Computed values

Q: What does r²SCAN give for SrPdZn intermetallic (Pnma)?
A: The total magnetic moment per atom is 0.00 μB/atom.

Q: What does r²SCAN give for Heusler ScPt2In?
A: The calculated electronic band gap is 0.00 eV.

Q: What does r²SCAN+U give for the murdochite-type Ni6MnO8(1 0 0) surface (on: anion)?
A: The adsorption energy of atomic hydrogen on a surface anion is -1.02 eV.

Task: estimate the r²SCAN result for Rh2Ge (rhodium germanide) (Pnma) (temperature: 300) (remark: without scattering by electrons; metallic, and in good metals electrons carry most of the heat; the lattice part leaves out scattering by electrons, so may be too high).
Answer: largest eigenvalue of κ_lat (r2SCAN, phonon BTE, T = 300 K) 4.34 W m⁻¹ K⁻¹, average lattice thermal conductivity κ_L at room temperature without isotope scattering (Boltzmann transport equation, r2SCAN) 3.87 W m⁻¹ K⁻¹, κ_ph,a (300 K, r2SCAN BTE) 3.59 W m⁻¹ K⁻¹, phonon thermal conductivity along b at room temperature from r²SCAN Boltzmann transport calculations 4.34 W m⁻¹ K⁻¹ and κ_ph ∥ c (300 K, BTE, r2SCAN) 3.64 W m⁻¹ K⁻¹

Q: What does r²SCAN give for the (2 1 0) face of HfZrIr intermetallic (Fmmm)?
A: The workfunction is 3.64 eV.

Q: What does r²SCAN give for VMoAs2 (vanadium molybdenum arsenide) (Pmc2_1)?
A: The D_calc is 7.71 g/cc, the decomposition energy (negative if stable) is 37 meV/atom, the cohesive energy E_c is 4.45 eV per atom and the total density of states (TDOS) at E_F is 0.37 per eV per atom.

Q: What does RPBE give for Ta3Mo2Os intermetallic (P-3m1) (slab: large)?
A: The ΔE_CO* (RPBE) is -1.777 eV.

Task: estimate the r²SCAN result for AuCu3-type GdSn3.
Answer: modulus of rigidity 22 GPa and Young's modulus 60 GPa

Task: estimate the HSE06 result for Sr2BeN2 (strontium beryllium nitride) (I4/mmm).
Answer: calculated electronic band gap 1.84 eV

Q: What does the study of a defect in HSE06 (with r²SCAN's lattice and size correction) give for Ne replacing Li (NeLi) in ilmenite-type LiNbO3 (R-3)?
A: The HSE06 donor charge transition level below the conduction band minimum is 4.10 eV, the HSE06 acceptor ionisation energy of the defect, measured from the top of the valence band is 1.52 eV and the HSE06 depth of the defect's deepest level from the nearer band edge is 1.52 eV.

Task: estimate the r²SCAN result for GdB2O4(OH) (P21/c).
Answer: calculated electronic band gap 4.74 eV

Task: estimate the r²SCAN result for the (2 0 -1) face of OsGe2 (osmium germanide) (C2/m).
Answer: workfunction 4.90 eV

Task: estimate the r²SCAN+rVV10 result for a neutral Se vacancy (VSe) in PtGeSe (Pca2_1) (at the Se-rich extreme).
Answer: E_form 3.52 eV

Task: estimate the r²SCAN result for the Sr5Al10Si14O48(0 0 1) surface (P1).
Answer: surface energy γ 1.26 J/m2

Q: What does PBEsol give for the (2 1 0) face of NbCoB2 (niobium cobalt boride) (Pnma) (spin polarization neglected)?
A: The surface energy γ is 3.07 J/m2.

Task: estimate the r²SCAN result for HfSi (hafnium silicide) (Fm-3m).
Answer: total magnetic moment per atom 0.00 μB/atom

Task: estimate the r²SCAN result for Li2W2O7 (P-1).
Answer: D_calc 6.03 g/cc, decomposition energy (negative if stable) -3 meV/atom and cohesive energy E_c 5.93 eV per atom

Q: What does r²SCAN+rVV10, without spin-orbit coupling, at 300 K give for RbYZnS3 (rubidium yttrium zinc sulfide) (Cmcm)?
A: The electron DOS mass is 0.86 m_e and the DOS effective mass m_d* for holes is 1.53 m_e.

Task: estimate the r²SCANh result for Ba3Fe3Ge2NbO14 (P321) (remark: the magnetic order is undecided).
Answer: maximum local magnetic moment 3.79 μ_B, magnetization 0.17 T and magnetic energy difference ΔE = E_other − E_FM (lowest-energy other order) -21 meV per magnetic atom

Task: estimate the the study of a defect in HSE06 (with r²SCAN's lattice and size correction) result for Sr replacing Ca (SrCa) in Ca3MoO6 (calcium molybdenum oxide) (R-3).
Answer: HSE06 donor charge transition level below the conduction band minimum 3.27 eV and HSE06 depth of the defect's deepest level from the nearer band edge 0.84 eV

Task: estimate the r²SCAN+rVV10 result for Ba2Ni2Ir (R-3m).
Answer: mean atomic volume 28.2 Å3/atom

Task: estimate the r²SCAN result for the (121) surface of MgCu2Ga3 (Immm).
Answer: surface energy γ 0.95 J/m2

Task: estimate the HSEsol result for Cs16Ag7Nd8MgBr48 (Fm-3m).
Answer: mean atomic volume 36.2 Å3/atom

Q: What does r²SCAN give for interstitial H in SrAg9Ga2 (I41/amd)?
A: The single-atom hydrogen binding energy in the host is -0.26 eV, the V(host + one H atom) − V(host) is 2.2 Å³ and the change in total magnetization of the cell upon insertion of one H atom is 0.00 μ_B.